Calculated properties

TaMo7 (P4/mmm, tetragonal) (uniaxial strain ε = -2.4% along [110]) was studied in DFT-PBEsol, where its E_strain equals 11.81 meV per atom and its longitudinal stress in uniaxial tension (+) or compression (−) equals -10.15 GPa.

SnGe2SSe5 (Cm, monoclinic) (+0.8% isotropic strain within the (001) plane) was studied in r2SCAN+D3(BJ), where its E_strain equals 1.420 meV per atom and its mean in-plane stress σ∥ (positive = tensile) equals 1.242 GPa.

Within DFT (LDA), SiSn (Cm) (-1% biaxial strain in the (001) plane) is found to have an E_strain of 2.194 meV per atom and a mean in-plane stress σ∥ (positive = tensile) of -1.283 GPa.

Within SevenNet-l3i5 (machine-learned potential), VPt2Al4 (R-3m) (+1% uniaxial strain along [1-100]) (remark: not the ground state) is found to have an E_strain of 0.569 meV per atom and a longitudinal stress in uniaxial tension (+) or compression (−) of 1.169 GPa.

Within DFT-r2SCAN, V5CoSi2 (P-4m2) (+3.6% uniaxial strain along [110]) (remark: doubtful) is found to have an E_strain of 14.96 meV per atom.

yuanjiangite (AuSn) (-2% isotropic strain within the (0001) plane) was studied in LAK (remark: doubtful), where its E_strain equals 4.552 meV per atom.

Sn4Ge3Si3 (Imm2, orthorhombic) (-1.5% isotropic strain within the (001) plane) was studied in GFN1-xTB (tight binding), where its E_strain equals 2.976 meV per atom and its mean in-plane stress σ∥ (positive = tensile) equals -1.165 GPa.

Ti2PtNiSi2 (R3m, rhombohedral) (uniaxial strain ε = +2.4% along [11-20]) was studied in PET-OMat-S+D3(BJ) (machine-learned potential), where its E_strain equals 5.762 meV per atom and its longitudinal stress in uniaxial tension (+) or compression (−) equals 5.162 GPa.